First-principles data

Q: What does PET-OMat-S (machine-learned potential) give for V₄Ti₃Hf₅Zr₄ in I4mm?
A: The formation energy is 0.12 eV atom⁻¹.

Task: estimate the PBEsol+D3(BJ) result for AgSb₂F₁₂ (silver(II) hexafluoroantimonate) in P-1.
Answer: DOS near EF (about ±0.4 eV) 0.252 states/eV per atom

Q: What does DFT-r2SCAN give for RhV in P4/mmm (applied [110]–[001] shear of +1.12%)?
A: The DOS near EF (about ±0.2 eV) is 1.040 states/eV per atom, the ⟨vF⟩ is 4.537 10⁵ m/s, the energy relative to the unstrained structure is 0.693 meV/atom and the shear stress is 1.439 GPa.

Task: estimate the MS1 result for V₂Ti₂Si₄As₃P in I4mm.
Answer: atomic volume 14.7 Å^3/atom